With scalar-relativistic ωB97M-V, we obtain for an isolated pair of neutral P and Tc atoms (lowest electronic state found, head-on collision, by centre-of-mass energy) (remark: not checked against measurements) a distance of closest approach (at 1000 eV) of 0.532 Å and a distance of closest approach (at 3000 eV) of 0.3612 Å. Calculations on the hydrogen–yttrium neutral-atom pair in isolation (lowest electronic state found, head-on collision, by centre-of-mass energy) with scalar-relativistic MP2 (remark: not checked against measurements) yield a distance of closest approach (at 1000 eV) of 0.1792 Å and a distance of closest approach (at 3000 eV) of 0.0947 Å.